First-principles data

monoclinic gallium oxide, Hf-Zn pair (Hf_{Ga}–Zn_{Ga}), charge +1, spin 1/2, on the Ga site with 4 O at a mean 1.84 Å and the Ga site with 6 O at a mean 2.00 Å, about C1 symmetry, nucleus: O with 2 Ga at 1.90 to 2.02 Å and 1 Zn at 1.98 Å, with the most spin / PBEsol on HSE06 geometries / ¹⁷O A_iso: -38.8 MHz / electron–nuclear dipolar coupling constant T for ¹⁷O (A∥ = A_iso + 2T): -77.4 MHz / ¹⁷O NQCC: -4.55 MHz / spin density integrated over the atom's Voronoi cell: 0.501 electrons
monoclinic hafnium oxide, C-Sn pair (C_{O}–Sn_{Hf}), charge -1, spin 1/2, on the O site with 4 Hf at a mean 2.20 Å, about C1 symmetry, nucleus: O with 3 Hf at 2.08 to 2.14 Å, 2.68 Å from the atom with the most spin / PBEsol on HSE06 geometries (remark: this charge is never the stable one) / ¹⁷O A_iso: -10.8 MHz / electron–nuclear dipolar coupling constant T for ¹⁷O (A∥ = A_iso + 2T): -8.88 MHz / ¹⁷O NQCC: 1.30 MHz / spin density integrated over the atom's Voronoi cell: 0.057 electrons
magnesium oxide in Fm-3m, no. 225, Li substituting for Mg (Li_{Mg}), charge +1, spin 1, about Cs symmetry, nucleus: O with 5 Mg at 2.07 to 2.15 Å and 1 Li at 2.15 Å, 2.94 Å from the atom with the most spin / r²SCAN on HSE06 geometries (remark: HSE06, which gave the structure, may spread the hole too far; in a test radical the isotropic part was over 25% off the all-electron value) / ¹⁷O A_iso: -9.83 MHz / electron–nuclear dipolar coupling constant T for ¹⁷O (A∥ = A_iso + 2T): -10.3 MHz
HfZrO4 in Pc, Al on Zr's site next to Ta on Hf's site, polar orthorhombic phase, Hf and Zr in alternate (001) planes, charge -1, spin 1/2, about C1 symmetry, nucleus: O with 1 Ta at 2.01 Å, 1 Zr at 2.14 Å and 1 Hf at 2.16 Å, 2.01 Å from the atom with the most spin / HSE06 / ¹⁷O A_iso: 3.60 MHz / electron–nuclear dipolar coupling constant T for ¹⁷O (A∥ = A_iso + 2T): -2.79 MHz / ¹⁷O NQCC: 1.89 MHz / electric field gradient asymmetry parameter: 0.88 / spin density integrated over the atom's Voronoi cell: 0.028 electrons
cubic Y2O3 in Ia-3, Hf on Y's site next to Zr on Y's site, charge +1, spin 1/2, on the Y site with 6 O at a mean 2.28 Å and the Y site with 6 O at a mean 2.28 Å, about C1 symmetry, nucleus: O with 4 Y at 2.23 to 2.30 Å, 4.45 Å from the atom with the most spin / r²SCAN on HSE06 geometries (remark: in a test radical the isotropic part was over 25% off the all-electron value) / ¹⁷O A_iso: -13.1 MHz / electron–nuclear dipolar coupling constant T for ¹⁷O (A∥ = A_iso + 2T): -3.51 MHz
alpha-Al2O3 in R-3c, F on O's site next to N on O's site, charge -1, spin 1/2, about C1 symmetry, nucleus: O with 4 Al at 1.83 to 1.95 Å, 1.88 Å from the atom with the most spin / PBEsol on HSE06 geometries (remark: this charge is never the stable one) / ¹⁷O A_iso: -94.9 MHz / electron–nuclear dipolar coupling constant T for ¹⁷O (A∥ = A_iso + 2T): -4.22 MHz / ¹⁷O NQCC: 2.26 MHz / spin density integrated over the atom's Voronoi cell: 0.046 electrons
wurtzite zinc oxide, Ag-F pair (Ag_{Zn}–F_{O}), charge +1, spin 1/2, about Cs symmetry, nucleus: O with 3 Zn at 1.94 to 1.99 Å and 1 Ag at 2.05 Å, 2.05 Å from the atom with the most spin, mean of 2 alike / HSE06 / ¹⁷O A_iso: -19.3 MHz / electron–nuclear dipolar coupling constant T for ¹⁷O (A∥ = A_iso + 2T): -23.3 MHz / ¹⁷O NQCC: -2.06 MHz / electric field gradient asymmetry parameter: 0.38 / spin density integrated over the atom's Voronoi cell: 0.137 electrons / atomic s spin population ρ_s (PAW sphere): 0.003 electrons
m-zirconia, Co substituting for Zr (Co_{Zr}), charge -2, spin 3/2, about C1 symmetry, nucleus: O with 3 Zr at 2.10 to 2.22 Å and 1 Co at 2.25 Å, 2.25 Å from the atom with the most spin / PBEsol on HSE06 geometries / ¹⁷O A_iso: -9.95 MHz / electron–nuclear dipolar coupling constant T for ¹⁷O (A∥ = A_iso + 2T): -3.14 MHz / ¹⁷O NQCC: -0.84 MHz / spin density integrated over the atom's Voronoi cell: 0.049 electrons
HfSiO4 in I41/amd, Ti on Hf's site next to a vacancy of Si, charge -3, spin 1/2, about Cs symmetry, nucleus: O with 2 Hf at 1.92 to 1.97 Å, 2.6 Å from the atom with the most spin / r²SCAN on HSE06 geometries (remark: in a test radical the isotropic part was over 25% off the all-electron value) / ¹⁷O A_iso: -10.3 MHz / electron–nuclear dipolar coupling constant T for ¹⁷O (A∥ = A_iso + 2T): -4.54 MHz
tetragonal rutile tin(IV) oxide, Sn-site Re, charge +2, spin 1/2, about D2h symmetry, nucleus: O with 3 Sn at 2.05 to 2.10 Å, 3.78 Å from the atom with the most spin, mean of 4 alike / HSE06 / ¹⁷O A_iso: -8.22 MHz / electron–nuclear dipolar coupling constant T for ¹⁷O (A∥ = A_iso + 2T): -1.85 MHz / ¹⁷O NQCC: 6.87 MHz / electric field gradient asymmetry parameter: 0.21 / spin density integrated over the atom's Voronoi cell: 0.011 electrons / atomic s spin population ρ_s (PAW sphere): 0.001 electrons
A-type lanthanum oxide, Zn substituting for La (Zn_{La}), charge +1, spin 1, about Cs symmetry, nucleus: O with 5 La at 2.70 to 2.78 Å and 4 O at 2.95 to 3.11 Å, with the most spin, mean of 2 alike / r²SCAN on HSE06 geometries (remark: a lower, rearranged state exists; in a test radical the isotropic part was over 25% off the all-electron value) / ¹⁷O A_iso: -42.9 MHz / electron–nuclear dipolar coupling constant T for ¹⁷O (A∥ = A_iso + 2T): -56.8 MHz
c-boron nitride, O-S pair (O_{N}–S_{N}), charge +1, spin 1/2, about Cs symmetry, nucleus: O with 3 B at 1.54 to 1.55 Å, part of the defect, 2.11 Å from the atom with the most spin / r²SCAN on HSE06 geometries (remark: this charge is never the stable one; in a test radical the isotropic part was over 25% off the all-electron value) / ¹⁷O A_iso: -200 MHz / electron–nuclear dipolar coupling constant T for ¹⁷O (A∥ = A_iso + 2T): -9.51 MHz
alpha-quartz SiO2 in P3221, S on O's site next to Zr on Si's site, charge +1, spin 1/2, about C1 symmetry, nucleus: O with 2 Si at 1.61 to 1.62 Å, 3.24 Å from the atom with the most spin / DD-PBE0 on HSE06 geometries / ¹⁷O A_iso: -7.30 MHz / electron–nuclear dipolar coupling constant T for ¹⁷O (A∥ = A_iso + 2T): -1.86 MHz / ¹⁷O NQCC: -5.48 MHz / spin density integrated over the atom's Voronoi cell: 0.015 electrons
anatase titanium dioxide in I41/amd, no. 141, Ni substituting for Ti (Ni_{Ti}), charge +1, spin 1/2, about Cs symmetry, nucleus: O with 1 Ni at 1.84 Å and 2 Ti at 1.95 to 1.97 Å, 3.65 Å from the atom with the most spin / PBEsol on HSE06 geometries (remark: a lower, rearranged state exists) / ¹⁷O A_iso: 3.63 MHz / electron–nuclear dipolar coupling constant T for ¹⁷O (A∥ = A_iso + 2T): 5.02 MHz / ¹⁷O NQCC: -5.91 MHz / spin density integrated over the atom's Voronoi cell: 0.019 electrons
tetragonal SrTiO3 in I4/mcm, Ru on Ti's site, charge -1, spin 1/2, about C4h symmetry, nucleus: O with 1 Ti at 1.89 Å, 1 Ru at 2.00 Å and 3 Sr at 2.68 to 2.85 Å, 2.0 Å from the atom with the most spin, mean of 4 alike / DD-PBE0 on HSE06 geometries (remark: some of the distortion may be the host's own) / ¹⁷O A_iso: -0.64 MHz / electron–nuclear dipolar coupling constant T for ¹⁷O (A∥ = A_iso + 2T): -7.20 MHz / ¹⁷O NQCC: -3.07 MHz / spin density integrated over the atom's Voronoi cell: 0.051 electrons
bixbyite In2O3 in Ia-3, Al on In's site next to Mg on In's site, charge 0, spin 1/2, on the In site with 6 O at a mean 2.18 Å and the In site with 6 O at a mean 2.19 Å, about C1 symmetry, nucleus: O with 1 Al at 1.97 Å and 2 In at 2.26 to 2.35 Å, with the most spin / DD-PBE0 on HSE06 geometries (remark: a lower, rearranged state exists) / ¹⁷O A_iso: -44.1 MHz / electron–nuclear dipolar coupling constant T for ¹⁷O (A∥ = A_iso + 2T): -116 MHz / ¹⁷O NQCC: -12.5 MHz / spin density integrated over the atom's Voronoi cell: 0.768 electrons